First-principles data

[Au(C10H13N2O8)(OH)]- (solvent: water), square planar, singlet, ligand bound by 1 amine N and 2 carboxyl O, protonated at carboxyl O; ligand, in any protonation state: ethylenediaminetetraacetate
functional: B3LYP-D4/C-PCM with 12 explicit outer waters
mean bond length from Au to the ligand's carboxyl O: 2.012 Å
mean bond length from Au to the ligand's amine N: 2.088 Å
mean bond length from Au to hydroxide: 1.994 Å
number of hydrogen bonds donated to the outer waters: 1
number of hydrogen bonds accepted from the outer waters: 9

aqueous [Au(C3H3O4)(H2O)] complex, linear, singlet, ligand bound by 1 carboxyl O, protonated at carboxyl O; ligand, in any protonation state: malonate
functional: B3LYP-D4/C-PCM with 12 explicit outer waters
mean bond length from Au to the ligand's carboxyl O: 2.043 Å
mean bond length from Au to water: 2.057 Å
number of hydrogen bonds donated to the outer waters: 2
number of hydrogen bonds accepted from the outer waters: 3